Computed values

Experimentally, MoS2 (P63/mmc) has an electron affinity of 4 eV. PBEsol gives a sheet of 3R-MoS2 (space group R3m) (3 layers) (remark: doubtful) an electron affinity of 4.26 eV.

PBE+D3(BJ) gives Al3In2Ga3N8 (space group P-4) a mean electron effective mass of 0.18 m_e.